Calculated properties

With harmonic transition-state theory on r2SCAN+rVV10//rev-vdW-DF2, we obtain for the reaction Ru(C6H6)(chd)* → Ru(C6H6)* + chd* on Ru(0001) precovered with 7.5 O per nm² (1.59 nm² cell, chd: 1,3-cyclohexadiene) (remark: the same calculation in rev-vdW-DF2 missed its lab check on clean surfaces' barriers; may be too fast, as any rise to the separated fragments isn't counted) a log10 of the forward rate constant in s⁻¹ (200 °C) of -25.8, a log10 of the forward rate constant in s⁻¹ (300 °C) of -19.0, a log10 of the forward rate constant in s⁻¹ (400 °C) of -14.3 and a log10 of the reaction probability per collision from the gas (300 °C, if the layer doesn't block it) of -21.6.

Calculations on the reaction MoCpN(CO)2* → MoN(CO)2* + (Cp)* on Mo(110) with harmonic transition-state theory on optB88-vdW//rev-vdW-DF2 (remark: the same calculation in rev-vdW-DF2 missed its lab check on barriers; only an estimate, as no saddle converged) yield a log10 of the forward rate constant in s⁻¹ (200 °C) of -9.8, a log10 of the forward rate constant in s⁻¹ (300 °C) of -5.7, a log10 of the forward rate constant in s⁻¹ (400 °C) of -2.9 and a log10 of the backward rate constant in s⁻¹ (300 °C, per site at unit coverages) of -0.4.

Calculations on the elementary step IrF₆* + * → IrF₅* + F* on Ir(211) with harmonic transition-state theory on r2SCAN+rVV10//rev-vdW-DF2 (remark: the same calculation in rev-vdW-DF2 missed its lab check on barriers) yield a log10 of the forward rate constant in s⁻¹ (200 °C) of 12.8, a log10 of the forward rate constant in s⁻¹ (300 °C) of 12.7, a log10 of the forward rate constant in s⁻¹ (400 °C) of 12.7, a log10 of the backward rate constant in s⁻¹ (300 °C, per site at unit coverages) of -3.6 and a log10 of the reaction probability per collision from the gas (300 °C) of 0.0.

Calculations on the elementary step CH₂CHCH* + * → CHCHCH* + H* on Rh(211) with harmonic transition-state theory on RPBE//rev-vdW-DF2 yield a log10 of the forward rate constant in s⁻¹ (200 °C) of 7.4, a log10 of the forward rate constant in s⁻¹ (300 °C) of 8.4, a log10 of the forward rate constant in s⁻¹ (400 °C) of 9.1 and a log10 of the backward rate constant in s⁻¹ (300 °C, per site at unit coverages) of 6.6.